| Crystal | Case | Theory | Remark | Result |
|---|---|---|---|---|
| hydroxylated m-HfO2(-111) with terminal and bridging OH coverages of 2.3 and 2.3 nm⁻² | F atom (bonded to Cl, and to Hf of the surface) of intact adsorbed ClF3, θ = 0.76 nm⁻² | r2SCAN on r2SCAN+rVV10 geometries | partly dissociated, with a bond stretched by over 18%; at best metastable, as a reacted form is lower | Bader effective charge of fluorine in the ground state -0.47 e |
| amorphous Al2O3 bearing 7.2 fluorine atoms per square nanometer | surface F atom (bonded to Al, and to Hf of the adsorbate; 0.5 Å below the adsorbate-free surface's top heavy atom; one of 2 alike) beside reacted HfCl4 (split into Cl3Hf (on F and O) and Cl (on Al)), θ = 0.90 nm⁻² | r2SCAN on r2SCAN+rVV10 geometries | one small patch, and a learned potential made the glass; the surface is metastable, as it has a lower form; other products may be lower | Bader effective charge of fluorine in the ground state -0.85 e; F Bader charge (core-hole state, incl. hole charge) -0.04 e; range (max − min) of F 1s shifts over like atoms in the initial-state approximation 0.26 eV |
| α-cristobalite SiO2(101) with 4.9 single silanols per nm² | F atom (in F4H2NW; bonded to W; accepting 2 H bonds from O; one of 4 alike) of the adsorbed product of the step O-WF5* + NH3 → O-WF4(NH2)* + HF (earlier: WF6 binds at O-H and loses F as HF), coverage 0.61 per nm² | r2SCAN on r2SCAN+rVV10 geometries | the product may have lower forms | Bader effective charge of fluorine in the ground state -0.68 e; F Bader charge (core-hole state, incl. hole charge) 0.01 e; increase in the adsorbate's Bader electron population with the core hole (an overestimate of the charge transfer) 0.15; range (max − min) of F 1s shifts over like atoms in the initial-state approximation 0.57 eV |
| F–Si(100)(2×1) with one Si–F bond per dimer atom | surface F atom (bonded to Si; level with the surface's top heavy atom; one of 8 alike) | r2SCAN on r2SCAN+rVV10 geometries | - | Bader effective charge of fluorine in the ground state -0.85 e; F Bader charge (core-hole state, incl. hole charge) -0.04 e |